{"compound": "orthorhombic ordered CoAs0.25Sb0.75", "space_group": "Pmm2", "system": "Bi_Sb center (site 2 of 3), 1 out of 12", "method": "r2SCAN+rVV10", "density of states within about 0.4 eV of the Fermi level [states/eV per atom]": 0.650}
{"compound": "trigonal YAgAl", "space_group": "P31m", "system": "Mg_Ag center (next to 6 Al and 3 Y), 1 out of 9", "method": "DFT-LDA", "remark": "doubtful: it includes the strain energy of another functional's geometry", "substitution energy [eV]": 1.1}
{"compound": "orthorhombic Cu2HgSnS2Te2", "space_group": "Fmm2", "system": "Ag_Hg center, 1 out of 4", "method": "DFT (PBEsol)", "substitution energy [eV]": 0.1}
{"compound": "triclinic ZnN6", "space_group": "P1", "system": "P_N center (site 5 of 8), 1 out of 24", "method": "PET-OMat-S (machine-learned potential)", "substitution energy [eV]": 0.8}